acac adsorbed on Al-terminated Ni2Al3(10-11), acac: acetylacetonate by rev-vdW-DF2 → shortest O-Al distance (adsorbate O, surface Al) 1.82 Å, shortest C-Al distance (adsorbate C, surface Al) 2.08 Å, longest C-C bond length in the adsorbate 1.52 Å, d_max(C-O) within the adsorbate 1.48 Å